Crystal, Case, Theory, Remark, Ir 4f7/2 core-level binding energy relative to EF (calibrated against one experimental peak) [eV], Iridium 4f7/2 core-electron binding energy shift (ΔCEBE) from the same level in the substrate [eV]
bare Ir(111), "surface Ir atom (bonded to H and 9 Ir, and to C of the adsorbate; level with the adsorbate-free surface's top heavy atom) beside reacted BMe3 (split into C2H6B (on Ir) and CH3 (on Ir)), coverage 0.98 per nm²", RPBE ΔSCF on r2SCAN+rVV10 geometries, "its lab check passed, but had no case like this; other products may be lower", 60.65, -0.16